Simulation summary

With GGA-PBE, we obtain for KI₃ [R-3m] a net magnetic moment μ of 0.00 μB/atom. Calculations on SnNi₆Se₂ [I4mm] with r²SCAN (remark: the magnetic order is undecided) yield a net magnetic moment μ of 0.01 μB/atom. Calculations on InMn₂LiO₄ [Cmmm] with r2SCAN+U yield a net magnetic moment μ of 0.00 μB/atom. With r2SCAN+rVV10, we obtain for Cs2Na2Al3Cl13 [P1] a net magnetic moment μ of 0.00 μB/atom. With vdW-DF-cx, we obtain for SnBrF [Pnma] a net magnetic moment μ of 0.00 μB/atom. With r²SCAN, we obtain for Li₂GeTeO₆ [C2] a net magnetic moment μ of 0.00 μB/atom. With GGA-PBE, we obtain for BeOsSi [I4mm] a net magnetic moment μ of 0.00 μB/atom. With r²SCAN, we obtain for CaGdMg6 [Fm-3m] a net magnetic moment μ of 1.09 μB/atom. With r2SCAN0, we obtain for AlAcF₆ [R-3m] a net magnetic moment μ of 0.00 μB/atom. With r²SCAN, we obtain for RhNi [I4₁/amd] a net magnetic moment μ of 0.83 μB/atom. With r²SCAN, we obtain for RuWB₂ [Pmc2₁] a net magnetic moment μ of 0.00 μB/atom. Calculations on K2Cr3F9 [Amm2] with r2SCAN+U yield a net magnetic moment μ of 0.00 μB/atom. Calculations on NiVB [Cmcm] with GGA-PBE yield a net magnetic moment μ of 0.00 μB/atom. With r²SCAN, we obtain for Sn₂Ni₂Lu [P2₁/m] a net magnetic moment μ of 0.00 μB/atom. With r2SCAN+rVV10, we obtain for AlCuLi₂P₂ [P-4m2] a net magnetic moment μ of 0.00 μB/atom. Calculations on CeCs₂Br₆ [Fm-3m] with r²SCAN yield a net magnetic moment μ of 0.00 μB/atom. Calculations on Be₂HgTl₂F₈ [R-3m] with r2SCAN+rVV10 yield a net magnetic moment μ of 0.00 μB/atom. Calculations on NbTeCl [P31m] with r2SCAN+rVV10 yield a net magnetic moment μ of 0.00 μB/atom. With r2SCAN+U, we obtain for Ba4FeO5 [P1] (remark: the magnetic order is undecided) a net magnetic moment μ of 0.00 μB/atom. With r²SCAN, we obtain for Ni₄HfP₂ [P4₂/mnm] a net magnetic moment μ of 0.00 μB/atom. Calculations on OsCoFeGe [F-43m] with r²SCAN yield a net magnetic moment μ of 1.25 μB/atom. Calculations on BaS₂O₃ [P2₁/m] with r2SCAN+rVV10 yield a net magnetic moment μ of 0.00 μB/atom. With r2SCAN+rVV10, we obtain for NiSiTe [R-3m] a net magnetic moment μ of 0.00 μB/atom. Calculations on CdAgPd₂ [Fm-3m] with r²SCAN yield a net magnetic moment μ of 0.00 μB/atom.